DFT results

Calculations on zinc on the boron site in freestanding monolayer h-BN with rev-vdW-DF2 (remark: depends on the cell's size; a lower bound, as the guest's own compounds aren't counted; not checked against measurements) yield an E^f[D^0] at the B-rich limit, with hcp Zn as the Zn reservoir of 6.59 eV and an E^f[D^0] at the N-rich limit, with hcp Zn as the Zn reservoir of 4.04 eV.